We ran PBEsol on InGa₂N₃ (P3m1, trigonal) and found that its volume is 12.7 Å³/atom. When BaSrZr2O6 (P4/mmm) (at 3 GPa) is calculated with rSCAN, the volume is 14.3 Å³/atom. When AgNiCuAl (P4mm, tetragonal) is calculated with PBE, the density of states within about 0.2 eV of the Fermi level is 0.389 states/eV per atom. We ran HSE06 on ScInN₂ (P3̄m1, trigonal) and found that its calculated band gap is 1.78 eV.